Calculated properties

Calculations on a surface Ru atom (bonded to 2 H and 9 Ru; level with the adsorbate-free surface's top heavy atom; one of 3 alike) beside reacted ZrCp(NMe2)3 (turned into C11H24N3Zr (with H from the slab, with no bond to the surface)) on Ru(0001), with a full layer of H in fcc hollows (coverage 0.99 per nm²) with r²SCAN ΔSCF on r²SCAN+rVV10 geometries (remark: its lab check passed, but had no case like this; other products may be lower) yield a core-level Ru 3d5/2 binding energy (from the Fermi level, calibrated to one measured line) of 279.72 eV, a core-level Ru 3d5/2 binding-energy shift (relative to the substrate's own line) of -0.28 eV, an initial-state part of the Ru 3d5/2 shift (relative to the substrate's own line) of -0.22 eV and a final-state (screening) part of the Ru 3d5/2 shift (relative to the substrate's own line) of -0.06 eV.